DFT results

ordered Mg$_{0.5}$Zn$_{0.5}$O (P3m1, trigonal), -2.4% biaxial strain in the (0001) plane by GGA-PBEsol => length of lattice vector a 3.153 Å, lattice parameter c 16.06 Å, density ρ 4.385 g cm⁻³, mean NN distance 1.954 Å, shortest Zn–neighbor distance in the first coordination shell 1.958 Å, maximum first-shell bond length around zinc 1.965 Å
27R-carborundum (R3m, rhombohedral), +0.5% biaxial strain in the (0001) plane by PET-OMat-S (machine-learned potential) => strain-induced change in total energy 0.942 meV per atom, ⟨σ$_{∥}$⟩ (tension positive) 2.836 GPa